Calculated properties

Cu3Au-type TiPt₃, (111)-oriented surface, sites: 2
functional: the study of adsorption in the RPA (on RPBE's orbitals and structures)
RPA energy of atop CO relative to its most stable non-atop site: -0.03 eV

L12 ZrPt₃ (Pm3̄m), (111)-oriented surface, sites: 2
functional: the study of adsorption in the RPA (on RPBE's orbitals and structures)
RPA energy of atop CO relative to its most stable non-atop site: -0.04 eV